Task: estimate the PBEsol result for Ni7Zn (Fm-3m, cubic).
Answer: V/N 10.6 Å3/atom

Q: What does HSE06 give for LiCa2Mn2P3 (Cmcm, orthorhombic)?
A: The V/N is 20.0 Å3/atom.

Task: estimate the r2SCAN result for ZrTi2Co (Cmcm, orthorhombic).
Answer: V/N 16.8 Å3/atom

Task: estimate the r²SCAN+U result for ZnFeMoO4 (Imma, orthorhombic).
Answer: V/N 11.4 Å3/atom

Task: estimate the r²SCAN+rVV10 result for MgSc2Te4 (C2/m, monoclinic).
Answer: V/N 28.8 Å3/atom

Task: estimate the r²SCAN+rVV10 result for NiFeAl2S5 (R3m, rhombohedral).
Answer: V/N 16.9 Å3/atom

Task: estimate the r2SCAN result for Sr2CoTeSe5 (P1, triclinic).
Answer: V/N 28.0 Å3/atom

Q: What does r2SCAN give for Ag2Zn2O5 (P42mc, tetragonal)?
A: The V/N is 13.5 Å3/atom.

Q: What does r2SCAN give for GdFe3B2 (P6/mmm)?
A: The V/N is 11.6 Å3/atom.

Q: What does r²SCAN+U+rVV10 give for Ni3Si4O12 (P-1, triclinic)?
A: The V/N is 11.3 Å3/atom.

Q: What does r²SCAN+rVV10 give for AlHTe (P21)?
A: The V/N is 21.1 Å3/atom.

Q: What does r²SCAN+rVV10 give for Pb3ZrO5 (P-1, triclinic) (no spin)?
A: The V/N is 16.9 Å3/atom.